{"compound": "PbI2", "space_group": "P3m1", "system": "two-dimensional (2D) nanosheet, 3L", "method": "rVV10", "conduction band minimum below the vacuum level [eV]": 4.12}
{"compound": "NbAsO5(100) surface", "space_group": "P4/n", "system": "t_film = 9.9 Å", "method": "r2SCAN+D3(BJ)-ATM+SOC", "conduction band minimum below the vacuum level [eV]": 5.16}
{"compound": "Zn2HgMg2Se5(100) surface", "space_group": "I-4m2", "system": "t_film = 8.3 Å", "method": "HSE", "conduction band minimum below the vacuum level [eV]": 3.84}
{"compound": "PtBiSe", "space_group": "P213", "system": "(001) surface, 6.4 Å film", "method": "MS-PBEl", "conduction band minimum below the vacuum level [eV]": 4.19}
{"compound": "ordered Sr0.8Ca0.2S(100) surface", "space_group": "I4/mmm", "system": "t_film = 4.2 Å", "method": "optB88-vdW", "conduction band minimum below the vacuum level [eV]": 2.29}
{"compound": "Cd2Mg2STe3(010) surface", "space_group": "Cm", "system": "t_film = 11.1 Å", "method": "r2SCAN+D4", "conduction band minimum below the vacuum level [eV]": 3.51}
{"compound": "WSTe", "space_group": "Pmma", "system": "two-dimensional (2D) nanosheet, 3L", "method": "r2SCAN+D3(BJ)", "conduction band minimum below the vacuum level [eV]": 3.91}
{"compound": "ordered Rb0.5K2.5P(11-20) surface", "space_group": "P3m1", "system": "t_film = 8.5 Å", "method": "HISS", "conduction band minimum below the vacuum level [eV]": 1.90}
{"compound": "YMoN3", "space_group": "Pmc21", "system": "(110) surface, 12.1 Å film", "method": "HSE12s", "conduction band minimum below the vacuum level [eV]": 4.41}
{"compound": "Cu2Ag2TeO6(010) surface", "space_group": "C2/m", "system": "t_film = 13.2 Å", "method": "r²SCAN", "remark": "not the ground state", "conduction band minimum below the vacuum level [eV]": 5.00}
{"compound": "BiLaO4", "system": "film, in (001) orientation,, approximately 10 Å thick, indexed in the unit cell of the ordered structure", "method": "HLE16", "conduction band minimum below the vacuum level [eV]": 6.61}
{"compound": "Sr2Nb2O7", "space_group": "C2/m", "system": "(110) surface, 5.6 Å film", "method": "r²SCAN", "conduction band minimum below the vacuum level [eV]": 2.24}
{"compound": "ordered Hg0.5Zn0.5S(11-20) surface", "space_group": "R3m", "system": "t_film = 5.9 Å", "method": "GGA-PBEsol", "conduction band minimum below the vacuum level [eV]": 4.29}
{"compound": "Sc3InN4", "space_group": "Pmmn", "system": "(001) surface, 12.7 Å film", "method": "HSE", "conduction band minimum below the vacuum level [eV]": 3.97}
{"compound": "In2S3", "space_group": "R-3c", "system": "(10-10) surface, 5.7 Å film", "method": "PBEsol+D3(BJ)", "conduction band minimum below the vacuum level [eV]": 4.38}
{"compound": "Ag2Cr2SiS6", "space_group": "C2/m", "system": "(010) surface, 15.4 Å film", "method": "r2SCAN+rVV10", "remark": "not the ground state", "conduction band minimum below the vacuum level [eV]": 4.56}